compound & system & functional & harmonic vibrational wavenumber [cm^-1] \\
\hline
hafnon (hafnium silicate) & N$_{\mathrm{O}}$-H$_{\mathrm{i}}$ associate, charge +2, C1 symmetry, local vibrational mode: the highest of 4, mainly a stretch of N-H & PBEsol at r²SCAN's lattice & 3105 \\